* WMoGe4 (Cmmm): SevenNet-0 (machine-learned potential) atomic volume 15.5 A^3/atom
* Ta₇Cr intermetallic (Cmmm, no. 65): HSE06 atomic volume 17.3 A^3/atom